SnSSe (space group P3m1), sheet, 4 layers
functional: HSE06
remark: doubtful
electron affinity χ: 5.4 eV